Computed values

Calculations on orthorhombic RhCoZr2 in Cmmm with MACE-MPA-0 (machine-learned potential) yield a volume of 17 A^3/atom.